Computed values

DFT (r2SCAN) predicts that orthorhombic PtRh<sub>5</sub> in Cmmm, orthorhombic has a bulk modulus B<sub>0</sub> of 281 GPa.